Calculated properties

At the r²SCAN level, CsAlS2 (cesium aluminum sulfide) (space group C2/c) shows a volume of 31.3 Å³ per atom.